First-principles data

We ran DFT (PBEsol) on MnBe (Pm-3m) and found that its B_0 is 163 GPa.
When orthorhombic ZnGa₂GeN₄ (Pmn2₁, no. 31) (temperature: 300) is calculated with Boltzmann equation in the hybrid HSE06, the κ_l,avg (HSE06, T = 300 K) is 93.0 W/(m K), the phonon thermal conductivity κ_ph in the direction where it is lowest, from the Boltzmann equation with HSE06 at room temperature is 89.29 W/(m K), the max-to-min anisotropy ratio of the phonon thermal conductivity at room temperature from HSE06 BTE calculations is 1.10, the average fractional linewidth Γ/ω at room temperature from the HSE06 phonon BTE is 0.45 % and the HSE06 BTE fraction of phonon thermal conductivity arising from intermode tunneling at room temperature is 0.25 %.
We ran DFT (r2SCAN) on YGaN2 (Fdd2) and found that its E_f is -1.07 eV per atom.
We ran r2SCAN+rVV10 on the (101̄) facet of monoclinic NaGeNbO₅ (P2₁/c, no. 14) and found that its surface energy σ is 1.14 J m⁻².
When trigonal MgBeMn₂Ga₄Mo₃O₁₆ (P3m1, no. 156) is calculated with hybrid DFT (HSE06), the calculated smallest valence-to-conduction band separation at the same k-point is 2.29 eV, the calculated E_g^SOC is 2.23 eV, the mass per unit volume is 5.58 g/cc and the energy relative to competing phases is 32 meV per atom.
When hexagonal AgTiS₂ (P6₃/mmc, no. 194) is calculated with DFT (r2SCAN), the shear modulus is 25 GPa and the Young's modulus is 69 GPa.
When tetragonal Li₂PtGe₂ (I4₁/amd, no. 141) (spin-orbit: if heavy) is calculated with Eliashberg theory (on r2SCAN's linear response, with PBEsol's spin-orbit correction), the intrinsic coherence length ξ_0 (r²SCAN, SOC-corrected where applicable) is 524 nm, the r2SCAN Fermi-surface spread of the superconducting gap Δ_k, including any spin-orbit correction is 27 % and the electron–phonon coupling constant times mean square phonon energy (r2SCAN, including any spin–orbit correction) is 204 meV².
We ran AMSET without the carriers' screening of phonons (r2SCAN's bands fitted to HSE06's, with spin-orbit coupling) on rhombohedral Bi₆TeO₁₂ (R3̄, no. 148) (temperature: 900, bands: hse06, carriers: electrons, doping: 19) and found that its AMSET-predicted Seebeck coefficient α at 900 K for 10¹⁹ cm⁻³ electron doping is -496 μV K⁻¹, its (S²σ)_max (n-type, T = 900 K, AMSET) is 2.6 μW/(cm K²), its peak n-type thermoelectric power factor S²σ at 900 K along the most favorable axis, from AMSET is 3.5 μW/(cm K²), its AMSET n-type PF_best/PF_worst at 900 K and the optimal doping for the best axis is 1.7 and its zT_max (n-type, 900 K, assumed κ_lat) is 0.22.